| formula | symmetry | system | functional | result |
|---|---|---|---|---|
| VMo2CrN4 | P3m1, No. 156 | vanadium-site Ta (Ta_V), site fraction 1/4 | LDA | electronic DOS in a window of about ±0.4 eV centered on the Fermi energy 0.433 states/eV per atom; total spin moment per cell 0.001 Bohr magnetons; maximum atom-resolved spin moment 0.001 Bohr magnetons |
| Y8Sn5Bi | I-4, No. 82 | neutral H interstitial defect (H_i), simulation box of 28 atoms | SCAN | electronic DOS in a window of about ±0.4 eV centered on the Fermi energy 0.554 states/eV per atom |
| CoAgAl5 | Cm, No. 8 | - | PBEsol | electronic DOS in a window of about ±0.4 eV centered on the Fermi energy 0.445 states/eV per atom; DOS spin polarization near E_F -12.64 %; maximum atom-resolved spin moment 0.554 Bohr magnetons |
| Y2IrSi2 | C2/m, No. 12 | Ir-site Rh (RhIr), site fraction 1/6 | v2-sregTM | electronic DOS in a window of about ±0.4 eV centered on the Fermi energy 0.598 states/eV per atom |